Calculated properties

Cs3SrCd2Cl9 in P-3m1, No. 164; r2SCAN with spin–orbit coupling; spin-splitting energy ΔE (VB) 0.00 meV; linear spin-splitting coefficient for holes 0.00 eV Å; conduction-band spin splitting Δc 0.00 meV; coefficient α of the linear-in-k spin splitting in the conduction band 0.00 eV Å
C13H9CdN5S5 in P-1, No. 2; r2SCAN with spin–orbit coupling; spin-splitting energy ΔE (VB) 0.00 meV; linear spin-splitting coefficient for holes 0.00 eV Å; conduction-band spin splitting Δc 0.00 meV; coefficient α of the linear-in-k spin splitting in the conduction band 0.00 eV Å
KIn2AlCl6 in P-3m1, No. 164; r2SCAN with spin–orbit coupling; spin-splitting energy ΔE (VB) 0.00 meV; linear spin-splitting coefficient for holes 0.00 eV Å; conduction-band spin splitting Δc 0.00 meV; coefficient α of the linear-in-k spin splitting in the conduction band 0.00 eV Å
Au2InAsSe4 in P1; r2SCAN with spin–orbit coupling; spin-splitting energy ΔE (VB) 110 meV; conduction-band spin splitting Δc 67 meV
inverse spinel MgGa2O4 in Imma, No. 74; r2SCAN with spin–orbit coupling; spin-splitting energy ΔE (VB) 0.00 meV; linear spin-splitting coefficient for holes 0.00 eV Å; conduction-band spin splitting Δc 0.00 meV; coefficient α of the linear-in-k spin splitting in the conduction band 0.00 eV Å
C16H16N2 in P21/c, No. 14; r2SCAN with spin–orbit coupling; spin-splitting energy ΔE (VB) 0.00 meV; linear spin-splitting coefficient for holes 0.00 eV Å; conduction-band spin splitting Δc 0.00 meV; coefficient α of the linear-in-k spin splitting in the conduction band 0.00 eV Å
CsTl2InCl6 in R-3, No. 148; r2SCAN with spin–orbit coupling; spin-splitting energy ΔE (VB) 0.00 meV; linear spin-splitting coefficient for holes 0.00 eV Å; conduction-band spin splitting Δc 0.00 meV; coefficient α of the linear-in-k spin splitting in the conduction band 0.00 eV Å
Ca(SCN)2 in C2/c; r2SCAN with spin–orbit coupling; spin-splitting energy ΔE (VB) 0.00 meV; linear spin-splitting coefficient for holes 0.00 eV Å; conduction-band spin splitting Δc 0.00 meV; coefficient α of the linear-in-k spin splitting in the conduction band 0.00 eV Å
Zn3(BO3)2 in P-1; r2SCAN with spin–orbit coupling; spin-splitting energy ΔE (VB) 0.00 meV; linear spin-splitting coefficient for holes 0.00 eV Å; conduction-band spin splitting Δc 0.00 meV; coefficient α of the linear-in-k spin splitting in the conduction band 0.00 eV Å
Na2Li2CeO4 in C2/m; r2SCAN with spin–orbit coupling; spin-splitting energy ΔE (VB) 0.00 meV; linear spin-splitting coefficient for holes 0.00 eV Å; conduction-band spin splitting Δc 0.00 meV; coefficient α of the linear-in-k spin splitting in the conduction band 0.00 eV Å
HfTiCo2Sb2 in Pm; r2SCAN with spin–orbit coupling; spin-splitting energy ΔE (VB) 0.00 meV; linear spin-splitting coefficient for holes 0.08 eV Å; conduction-band spin splitting Δc 0.00 meV; coefficient α of the linear-in-k spin splitting in the conduction band 0.06 eV Å
Sr5CrN5 in C2/m, No. 12; r2SCAN with spin–orbit coupling; spin-splitting energy ΔE (VB) 0.00 meV; linear spin-splitting coefficient for holes 0.00 eV Å; conduction-band spin splitting Δc 0.00 meV; coefficient α of the linear-in-k spin splitting in the conduction band 0.00 eV Å
Na3TlRh2O6 in C2/m, No. 12; r2SCAN with spin–orbit coupling; spin-splitting energy ΔE (VB) 0.00 meV; linear spin-splitting coefficient for holes 0.00 eV Å; conduction-band spin splitting Δc 0.00 meV; coefficient α of the linear-in-k spin splitting in the conduction band 0.00 eV Å
CsKSiF6 in P312, No. 149; r2SCAN with spin–orbit coupling; spin-splitting energy ΔE (VB) 0.00 meV; conduction-band spin splitting Δc 0.00 meV
Ag3Br2Cl3 in Cm; r2SCAN with spin–orbit coupling; spin-splitting energy ΔE (VB) 54 meV; conduction-band spin splitting Δc 26 meV; coefficient α of the linear-in-k spin splitting in the conduction band 0.89 eV Å
Rb2Tl2Se2S in C2/m, No. 12; r2SCAN with spin–orbit coupling; spin-splitting energy ΔE (VB) 0.00 meV; linear spin-splitting coefficient for holes 0.00 eV Å; conduction-band spin splitting Δc 0.00 meV; coefficient α of the linear-in-k spin splitting in the conduction band 0.00 eV Å
BaPbI4 in C2/m; r2SCAN with spin–orbit coupling; spin-splitting energy ΔE (VB) 0.00 meV; linear spin-splitting coefficient for holes 0.00 eV Å; conduction-band spin splitting Δc 0.00 meV; coefficient α of the linear-in-k spin splitting in the conduction band 0.00 eV Å
BaSr2Y6O12 in P-6, No. 174; r2SCAN with spin–orbit coupling; spin-splitting energy ΔE (VB) 0.00 meV; conduction-band spin splitting Δc 0.00 meV
CaY2H8 in Immm; r2SCAN with spin–orbit coupling; spin-splitting energy ΔE (VB) 0.00 meV; linear spin-splitting coefficient for holes 0.00 eV Å; conduction-band spin splitting Δc 0.00 meV; coefficient α of the linear-in-k spin splitting in the conduction band 0.00 eV Å
CsIn2Cl3 in Pmc21, No. 26; r2SCAN with spin–orbit coupling; spin-splitting energy ΔE (VB) 7 meV; conduction-band spin splitting Δc 0.00 meV; coefficient α of the linear-in-k spin splitting in the conduction band 0.05 eV Å
Ba2Sb2O2Se3 in C2/m; r2SCAN with spin–orbit coupling; spin-splitting energy ΔE (VB) 0.00 meV; linear spin-splitting coefficient for holes 0.00 eV Å; conduction-band spin splitting Δc 0.00 meV; coefficient α of the linear-in-k spin splitting in the conduction band 0.00 eV Å
RaSeS2 in P-421m, No. 113; r2SCAN with spin–orbit coupling; spin-splitting energy ΔE (VB) 0.00 meV; conduction-band spin splitting Δc 1 meV; coefficient α of the linear-in-k spin splitting in the conduction band 0.09 eV Å
Cs2CaSnF6 in Fm-3m, No. 225; r2SCAN with spin–orbit coupling; spin-splitting energy ΔE (VB) 0.00 meV; linear spin-splitting coefficient for holes 0.00 eV Å; conduction-band spin splitting Δc 0.00 meV; coefficient α of the linear-in-k spin splitting in the conduction band 0.00 eV Å
SrGa2Br4 in C2/m, No. 12; r2SCAN with spin–orbit coupling; spin-splitting energy ΔE (VB) 0.00 meV; linear spin-splitting coefficient for holes 0.00 eV Å; conduction-band spin splitting Δc 0.00 meV; coefficient α of the linear-in-k spin splitting in the conduction band 0.00 eV Å
BiSb3Se6 in P21/m, No. 11; r2SCAN with spin–orbit coupling; spin-splitting energy ΔE (VB) 0.00 meV; linear spin-splitting coefficient for holes 0.00 eV Å; conduction-band spin splitting Δc 0.00 meV; coefficient α of the linear-in-k spin splitting in the conduction band 0.00 eV Å
RhSbTe in P213, No. 198; r2SCAN with spin–orbit coupling; spin-splitting energy ΔE (VB) 5 meV; conduction-band spin splitting Δc 29 meV
delafossite CuRhO2 in R-3m, No. 166; r2SCAN with spin–orbit coupling; spin-splitting energy ΔE (VB) 0.00 meV; linear spin-splitting coefficient for holes 0.00 eV Å; conduction-band spin splitting Δc 0.00 meV; coefficient α of the linear-in-k spin splitting in the conduction band 0.00 eV Å
Tl2UO4 in I4/mmm, No. 139; r2SCAN with spin–orbit coupling; spin-splitting energy ΔE (VB) 0.00 meV; linear spin-splitting coefficient for holes 0.00 eV Å; conduction-band spin splitting Δc 0.00 meV; coefficient α of the linear-in-k spin splitting in the conduction band 0.00 eV Å
LiHgInF6 in P42nm, No. 102; r2SCAN with spin–orbit coupling; spin-splitting energy ΔE (VB) 0.00 meV; conduction-band spin splitting Δc 0.00 meV
ZrW2O8 in P213, No. 198; r2SCAN with spin–orbit coupling; spin-splitting energy ΔE (VB) 2 meV; conduction-band spin splitting Δc 22 meV
Ra2SrPoO6 in R-3, No. 148; r2SCAN with spin–orbit coupling; spin-splitting energy ΔE (VB) 0.00 meV; linear spin-splitting coefficient for holes 0.00 eV Å; conduction-band spin splitting Δc 0.00 meV; coefficient α of the linear-in-k spin splitting in the conduction band 0.00 eV Å
Bi3Te2Cl10 in P-1, No. 2; r2SCAN with spin–orbit coupling; spin-splitting energy ΔE (VB) 0.00 meV; linear spin-splitting coefficient for holes 0.00 eV Å; conduction-band spin splitting Δc 0.00 meV; coefficient α of the linear-in-k spin splitting in the conduction band 0.00 eV Å